Simulation summary

- cubic Zn<sub>4</sub>SO<sub>7</sub> in F-43m: LDA bulk elastic modulus 153 GPa
- bcc Ti: r2SCAN bulk elastic modulus 101 GPa [expt.: bulk modulus = 89.6 GPa (β, adiabatic, just above the α-β transformation temperature)]
- orthorhombic CdHgSe<sub>2</sub> (cadmium mercury selenide) in Pmn2<sub>1</sub>: PBE bulk elastic modulus 43 GPa
- L12 Au3Ni in Pm-3m: PBEsol bulk elastic modulus 184 GPa
- ScGaAl2N4 in Cm: PBEsol bulk elastic modulus 179 GPa
- trigonal HfW<sub>2</sub>Mo<sub>3</sub>N<sub>6</sub> (hafnium tungsten molybdenum nitride) in P-3m1: PET-OMAD-S (machine-learned potential) bulk elastic modulus 335 GPa
- awaruite (FeNi<sub>3</sub>): PBEsol bulk elastic modulus 223 GPa
- monoclinic Na<sub>2</sub>MnSnTe<sub>4</sub> (sodium manganese tin telluride) in Cm: MACE-MPA-0 (machine-learned potential) bulk elastic modulus 26 GPa
- Al: r2SCAN bulk elastic modulus 93 GPa [expt.: bulk modulus = 76 GPa (fcc, 298 K, from elastic constants)]
- orthorhombic HfSiO<sub>4</sub> in Cmmm: r²SCAN+D3(BJ)-ATM bulk elastic modulus 269 GPa
- orthorhombic Al<sub>3</sub>SbAs<sub>2</sub> in Imm2: PET-OMat-S (machine-learned potential) bulk elastic modulus 60 GPa
- wurtzite AlAs in P6<sub>3</sub>mc: LDA bulk elastic modulus 76 GPa [expt.: AlAs (zincblende, F-43m): bulk modulus = 77 GPa]
- cubic V-Fe-Hf compound VFe<sub>2</sub>Hf in Fm-3m: PBEsol bulk elastic modulus 202 GPa
- rhombohedral NiO (nickel oxide) in R-3m: PBEsol bulk elastic modulus 224 GPa [expt.: bulk modulus = 173.3 GPa (trigonal, single crystal, 296 K, adiabatic, Hill average, ultrasonic pulse)]
- rhombohedral Al<sub>8</sub>P<sub>7</sub>As in R3: GFN1-xTB (tight binding) bulk elastic modulus 66 GPa
- tetragonal Ni-Cu-Al compound Ni<sub>3</sub>Cu<sub>3</sub>Al<sub>2</sub> in P-4m2: PET-OMat-S (machine-learned potential) bulk elastic modulus 157 GPa
- Sr4HgCdGe2 in R-3m: PET-MAD-S 1.6 (machine-learned potential) bulk elastic modulus 34 GPa
- TaW2Re in F-43m: PET-OMat-S (machine-learned potential) bulk elastic modulus 283 GPa
- orthorhombic La<sub>2</sub>CdGe (lanthanum cadmium germanide) in Amm2: PET-OMAD-S (machine-learned potential) bulk elastic modulus 53 GPa
- trigonal CaMg<sub>2</sub>Sb<sub>2</sub> (calcium magnesium antimonide) in P-3m1, cell parameters taken from CaMg<sub>2</sub>Bi<sub>2</sub>: r2SCAN bulk elastic modulus 35 GPa
- SrRu2NbO6 in Fm-3m: SevenNet-0 (machine-learned potential) bulk elastic modulus 192 GPa
- body-centered tetragonal ZnO: rev-vdW-DF2 bulk elastic modulus 125 GPa [expt.: ZnO (wurtzite, P63mc): bulk modulus = 139 GPa (low-temperature limit)]
- tetragonal Fe-Co-Pd compound Fe<sub>2</sub>CoPd in P4/mmm: EAM (force field) bulk elastic modulus 156 GPa
- tetragonal Mn<sub>2</sub>Cu<sub>2</sub>AsSb in P4mm: PET-OMat-S (machine-learned potential) (remark: not the ground state) bulk elastic modulus 106 GPa